Compound; Space group; Case; Theory; Remark; Result
ordered Hf₀.₅Zr₀.₅O₂; No. 7; Mg incorporated on the Hf sublattice neighboring Sr incorporated on the Hf sublattice, polar orthorhombic phase, Hf and Zr in alternate (001) planes, charge -1, spin 1/2, about C1 symmetry, nucleus: Zr with 7 O at 2.04 to 2.50 Å, 3.46 Å from the atom with the most spin; DFT-HSE06; this charge is never the stable one; "⁹¹Zr quadrupole coupling constant C_Q -67.1 MHz; EFG asymmetry parameter η 0.25; site spin magnetisation (Voronoi-cell integration) -0.002 electrons; local s-channel spin population (PAW-sphere projection) -0.001 electrons; integrated d spin density inside the atomic PAW sphere -0.002 electrons"
m-ZrO₂; -; N incorporated on the O sublattice neighboring Nb incorporated on the Zr sublattice, charge +1, spin 1/2, on the O site with 3 Zr at a mean 2.09 Å, about C1 symmetry, nucleus: Zr with 6 O at 2.06 to 2.25 Å and 1 N at 2.19 Å, 2.19 Å from the atom with the most spin; DD-PBE0 on HSE06 geometries; "not checked against measurements; this charge is never the stable one"; ⁹¹Zr quadrupole coupling constant C_Q -25.3 MHz
zircon (ZrSiO₄); -; F incorporated on the O sublattice neighboring N incorporated on the O sublattice, charge +1, spin 1/2, about Cs symmetry, nucleus: Zr with 6 O at 2.05 to 2.25 Å, 1 N at 2.30 Å and 1 F at 2.34 Å, 2.3 Å from the atom with the most spin; DD-PBE0 on HSE06 geometries; -; "⁹¹Zr quadrupole coupling constant C_Q -44.9 MHz; site spin magnetisation (Voronoi-cell integration) -0.013 electrons"
monoclinic HfO₂; No. 14; Lu incorporated on the Hf sublattice neighboring Zr incorporated on the Hf sublattice, charge +1, spin 1, about C1 symmetry, nucleus: Zr with 7 O at 2.07 to 2.18 Å, part of the defect, 3.69 Å from the atom with the most spin; PBEsol on HSE06 geometries; -; "⁹¹Zr quadrupole coupling constant C_Q -35.6 MHz; site spin magnetisation (Voronoi-cell integration) -0.014 electrons"
α-quartz SiO2; P3221; Hf on Si's site next to Zr on Si's site, charge -1, spin 1/2, about C1 symmetry, nucleus: Zr with 4 O at 1.97 to 2.00 Å, part of the defect and with the most spin; DD-PBE0 on HSE06 geometries; "not checked against measurements; a lower, rearranged state exists; the sign means little, as η is near 1"; ⁹¹Zr quadrupole coupling constant C_Q 57.9 MHz